First-principles data

At the DFT-r2SCAN level, ScTiN2 (space group R-3m) shows a root-mean-square displacement of Sc along one axis at 298 K of 0.053 Å, a root-mean-square displacement of Ti along one axis at 298 K of 0.058 Å and a root-mean-square displacement of N along one axis at 298 K of 0.058 Å.